DFT results

Q: What does PBEsol+D3 give for Cl3F (space group Cmc2_1) (at a pressure of 4 GPa)?
A: The min. optical phonon freq. at Γ (imag. as negative) is -42.14 1/cm.

Task: estimate the PET-OMat-S (machine-learned potential) result for YPd2Al3 (space group P6/mmm).
Answer: B_0 113 GPa

Task: estimate the LDA result for ordered Mg0.5Hg0.5Se0.75Te0.25 (space group P3m1) ((0001) plane strained biaxially by -1%).
Answer: energy difference ΔE with respect to the unstrained lattice 1.554 meV per atom and mean in-plane normal stress in the tension-positive convention -0.853 GPa

Task: estimate the LAK result for Ag3AuO2 (space group R-3m).
Answer: formation energy -0.37 eV/atom

Q: What does r²SCAN give for ZrAg5 (space group P4/mmm)?
A: The intrinsic resistivity at 300 K is 19.5 uOhm cm.

Task: estimate the SevenNet-l3i5 (machine-learned potential) result for Y2ZrNiCu2Al3 (space group Amm2) (remark: without LO-TO splitting).
Answer: highest phonon wavenumber at q = 0 (without LO–TO splitting) 308 1/cm

Task: estimate the MS-PBEl result for Rb2TeO2F4 (space group I4/m).
Answer: average volume per atom 21.5 Å³ per atom

Task: estimate the PBEsol result for ScHf3Ti2 (space group P-62m) (remark: without LO-TO splitting).
Answer: highest phonon wavenumber at q = 0 (without LO–TO splitting) 234 1/cm

Task: estimate the PBEsol result for ScGaAlN3 (space group I4mm).
Answer: B_0 223 GPa

Task: estimate the HSE06 result for SnGe4C (space group I-4m2) (at a pressure of 3 GPa).
Answer: average volume per atom 19.8 Å³ per atom

Task: estimate the LAK result for Hf2Mo (space group Cmcm) (under uniaxial strain of +2% in the [010] direction, other dimensions fixed).
Answer: average DOS within approximately ±0.2 eV of the Fermi level 1.059 states/eV per atom

Task: estimate the PBEsol result for Sr3Ga3Ge2SbO14 (space group P321) (+3% (0001) biaxial strain, out-of-plane dimension fixed) (remark: without LO-TO splitting).
Answer: highest phonon wavenumber at q = 0 (without LO–TO splitting) 770 1/cm